Compound, Space group, System, Method, Remark, Workfunction [eV]
half-Heusler PdSbSc (110), -, 6.7 Å thick, DFT-HSE06, "doubtful: the step to a band edge, which was taken from another method's bands, may not hold here", 4.0
monoclinic AlCo₂Cu (001), No. 15, 6.2 Å thick, DFT-r2SCAN, -, 4.7